We ran PBEsol on Ca1 Co1 P2 Rh1 (I-4m2, tetragonal) (+1.5% shear strain between [110] and [001]) and found that its lowest optical phonon at the zone centre (negative if imaginary) is 139.1 cm⁻¹.
We ran r2SCAN on Cd1 Cu2 S2 Se2 Si1 (Fmm2, orthorhombic) (at 0.5 GPa) and found that its lowest optical phonon at the zone centre (negative if imaginary) is 50.34 cm⁻¹.
When Cd1 Mg2 Se1 Te3 Zn1 (Amm2, orthorhombic) is calculated with HSE06, the lowest optical phonon at the zone centre (negative if imaginary) is 32.20 cm⁻¹.
When Ta2GaC MAX phase (P63/mmc) is calculated with r2SCAN, the lowest optical phonon at the zone centre (negative if imaginary) is 63.79 cm⁻¹.